Calculated properties

gaseous Ti(C5Me5)H3⁻, doublet, anion of: trihydrido(pentamethylcyclopentadienyl)titanium by ωB97X-D3(BJ) => smallest H-Ti-H angle 100 degrees, largest H-Ti-H angle 110 degrees